formula & symmetry & functional & remark & relative total energy (P-31m phase taken as zero) [meV atom⁻¹] \\
\hline
AgCu8 & I4/mmm & LDA & doubtful: it includes the strain energy of another functional's geometry & -11.15 \\